First-principles data

Formula	Space group	Case	Method	Remark	Result
gaseous CHClI2⁺	-	doublet, rearranged, cation of: chlorodiiodomethane	ωB97X-D3(BJ)	-	Hirshfeld spin density on Cl 0.00; Hirshfeld atomic spin population of each I 0.49
gaseous Ru(tBu-dad)	-	name: (1,4-di-tert-butyl-1,4-diazabutadiene)ruthenium	r²SCAN-D4//ωB97X-D3(BJ)	the singlet is spin-contaminated, so the true gap may differ much; a ground state's spin is unsure	S–T gap E_singlet − E_triplet (without ZPVE) -0.09 eV
the reaction NH3* + Cl* → NH2* + HCl* on Al/Ni-terminated NiAl(110)	-	-	harmonic transition-state theory on rev-vdW-DF2	this method missed its lab check on barriers	log10 of the forward rate constant in s⁻¹ at 200 °C, per site at unit coverages -1.7; log10 of the forward rate constant in s⁻¹ at 300 °C, per site at unit coverages 0.7; log10 of the forward rate constant in s⁻¹ at 400 °C, per site at unit coverages 2.3; common logarithm of the rate constant of the back reaction in s⁻¹ per site, at 300 °C and unit coverages 10.1
acid dissociation [Al(OH)3(H2O)2] ⇌ [Al(OH)4]⁻ + H2O + H⁺ in aqueous solution	-	-	r²SCAN-D4/SMD//B3LYP-D4 with no outer waters and a literature proton hydration energy	the same calculation in ωB97M-V/SMD missed its lab check; the method's mean absolute error on like measurements is 4.0 log units	pK_a at 25 °C 2.7
the gas-phase dissociation AgH⁻ → Ag⁻ + H	-	-	ωB97M-V//ωB97X-D3(BJ)	not checked against measurements	reaction energy for dissociation at 0 K 1.75 eV
interstitial Ru in amorphous ZrO2	-	charge -1, Fermi level at mid-gap, mean over cells' lowest sites	HSE06 on r²SCAN geometries	not checked against measurements; a learned potential made the glass	solution energy relative to a free Ru atom -0.70 eV
amorphous phase of In-Ga-Zn-O with 1:3:6 cation stoichiometry	-	O atom (neighbours Zn at 1.88 Å (which has 4 O), Zn at 1.99 Å (4 O), Zn at 2.03 Å (4 O), Zn at 2.09 Å (4 O); 3.8 Å from the defect) at an O vacancy (charge 0; the missing O was bonded to 2 Ga and 2 Zn; nearest metals Ga at 1.4 Å, Ga at 1.6 Å, Zn at 2.1 Å, Zn at 2.5 Å and Zn at 3.3 Å), 1 eV broadening, energy scale calibrated to ZnO's measured peak	LAK with a full core hole on r²SCAN geometries	not checked against measurements; a learned potential made the glass	O K-edge XANES peak height (absolute cross section, peak 1 of 2) 0.93 Mb; O K-edge XANES peak height (absolute cross section, 2nd of 2 peaks) 0.46 Mb
the gas-phase reaction GaMe3 + HF → GaMe2F + CH4	-	-	PBE0-D3(BJ)	not checked against measurements; the barrier from the reactants' complex may be much higher	HTS − ΣH(separated reactants) at 298 K, one step 7.2 kJ mol⁻¹; entropy change from separated reactants to the transition state of one step (298 K, 1 bar) -137 J/(mol K)
the reaction SiFI3* → SiI3* + F* on Si-terminated Mo3Si(110)	-	-	RPBE//rev-vdW-DF2	not checked against measurements	reaction energy E_rxn, non-interacting separate adsorbates -0.30 eV
bcc Fe	Im-3m	S on Fe's site	RPBE	-	local magnetic moment on the solute atom 0.1 μB; change in total magnetic moment due to the defect -0.2 μB
Ru(0001)-p(2×2)-O (θ = 1/4, hcp sites)	-	C atom (in C2H6N; bonded to 3 H and N; C-N 1.46 Å) of the adsorbed product of the step Ti(NMe2)4 → Ti(NMe2)3* + NMe2*, coverage 0.99 per nm²	r²SCAN on r²SCAN+rVV10 geometries	the product may have lower forms	C Bader charge (ground state) 0.42 e; Bader atomic charge q(C) in the core-hole final state, hole charge counted -0.74 e; ΔN_Bader of the adsorbate (core-hole state minus ground state, overestimates charge transfer) 0.60
bare C54-TiSi2(001)	-	surface Ti atom (bonded to 8 Si, and to N of the adsorbate; 0.1 Å above the adsorbate-free surface's top heavy atom; one of 2 alike) beside intact adsorbed Hf(NMe2)4, coverage 0.64 per nm²	PBEsol ΔSCF on r²SCAN+rVV10 geometries	its lab check passed, but had no case like this; the thin slab distorts; the surface is metastable, as it has a lower form	Ti 2p3/2 CLS relative to the substrate component 0.77 eV